Within HSE06@PBE, a (110)-oriented surface of zinc-blende aluminium arsenide (F-43m, #216) (thickness t = 12.2 Å) is found to have an E_vac − E_VBM of 5.74 eV. In experiments on AlAs (F-43m), the ionisation energy is 6 eV.